Calculated properties

Crystal	Space group	Functional	Remark	Enthalpy of mixing ΔH_mix from the P-4c2 end members Ru2Ge3 and Ru2Si3 [meV atom⁻¹]
Ru4Si3Ge3	C222	LDA	doubtful: it includes the strain energy of another functional's geometry	20.43